Computed values

- hexagonal Ca3Au3PSb2 (P-6), sulfur-for-antimony substitution (S_{Sb}) (next to 6 Au and 3 Ca), 8.33% S doping: GGA-PBEsol density of states within about 0.4 eV of the Fermi level 0.151 states/eV per atom
- trigonal Ge2SbGaTe5 (P3m1), indium-for-germanium substitution (In_{Ge}) (site 1 of 2), 25% In doping: GGA-PBEsol density of states within about 0.4 eV of the Fermi level 0.316 states/eV per atom
- V2AlO4 (I41/amd), neutral V vacancy, 28-atom cell: r²SCAN density of states within about 0.4 eV of the Fermi level 0.219 states/eV per atom, spin polarisation near the Fermi level 8.70 %, net spin moment of the cell 1.046 μB, largest spin moment on one atom 1.805 μB
- trigonal Pt2Al3 (P-3m1), neutral interstitial hydrogen (H_{i}), calculated in a cell of 30 atoms: GGA-PBE density of states within about 0.4 eV of the Fermi level 0.188 states/eV per atom
- HfSTe (P-6m2): r2SCAN+rVV10 density of states within about 0.4 eV of the Fermi level 0.474 states/eV per atom
- rhombohedral Hf2WTi2C5 (R3m), boron-for-carbon substitution (B_{C}) (site 1 of 5), 6.67% B doping: revPBE density of states within about 0.4 eV of the Fermi level 0.253 states/eV per atom
- trigonal TiMoN2 (P3m1), neutral nitrogen vacancy (V_{N}) (site 4 of 4), calculated in a cell of 32 atoms: GGA-PBE density of states within about 0.4 eV of the Fermi level 0.543 states/eV per atom
- AlIn5N2As3Sb (P1): rSCAN density of states within about 0.4 eV of the Fermi level 0.079 states/eV per atom
- trigonal Sn2SSeTe2 (P3m1): PBE+D3(BJ) density of states within about 0.4 eV of the Fermi level 0.381 states/eV per atom
- orthorhombic ZrV2Si6 (C222): MS2 density of states within about 0.4 eV of the Fermi level 0.333 states/eV per atom
- NbSe2, ultrathin sheet: GGA-PBE density of states within about 0.4 eV of the Fermi level 0.557 states/eV per atom
- SnSi2 (C2/m): r2SCAN+SOC density of states within about 0.4 eV of the Fermi level 0.117 states/eV per atom
- Heusler TiRu2Al, neutral titanium-on-ruthenium antisite (Ti_{Ru}), calculated in a cell of 32 atoms: rev-vdW-DF2 (remark: doubtful) density of states within about 0.4 eV of the Fermi level 0.613 states/eV per atom
- tetragonal LaIrGe3 (I4mm): GGA-PBE density of states within about 0.4 eV of the Fermi level 0.328 states/eV per atom
- In4AlN2Sb3 (Cm): GGA-PBE density of states within about 0.4 eV of the Fermi level 0.254 states/eV per atom
- hexagonal MoHfS4 (P-6m2), bismuth-for-sulfur substitution (Bi_{S}) (next to 3 Mo), 2.78% Bi doping: PBE+D3(BJ) density of states within about 0.4 eV of the Fermi level 0.262 states/eV per atom
- trigonal Ti2NbCAs2 (P3m1), zirconium-for-titanium substitution (Zr_{Ti}) (6-fold site), 1 out of 8: GGA-PBE density of states within about 0.4 eV of the Fermi level 0.591 states/eV per atom
- FeCoB2 (Pmn21): LDA density of states within about 0.4 eV of the Fermi level 0.708 states/eV per atom, spin polarisation near the Fermi level -50.48 %, largest spin moment on one atom 1.021 μB
- PtSeTe (P3m1), neutral Te vacancy, 27-atom cell: GGA-PBEsol (remark: doubtful) density of states within about 0.4 eV of the Fermi level 0.358 states/eV per atom
- Co2PtNi9 (P-3m1): GGA-PBE density of states within about 0.4 eV of the Fermi level 1.435 states/eV per atom, spin polarisation near the Fermi level -67.86 %, largest spin moment on one atom 1.828 μB
- cubic Cr3Si (Pm-3n): GGA-PBE density of states within about 0.4 eV of the Fermi level 0.708 states/eV per atom
- orthorhombic CaAg (Cmcm), neutral calcium vacancy (V_{Ca}), calculated in a cell of 24 atoms: r²SCAN density of states within about 0.4 eV of the Fermi level 0.495 states/eV per atom
- orthorhombic Si4CGe3 (Amm2): GGA-PBEsol density of states within about 0.4 eV of the Fermi level 0.151 states/eV per atom
- Heusler TiNi2In: TPSS density of states within about 0.4 eV of the Fermi level 0.794 states/eV per atom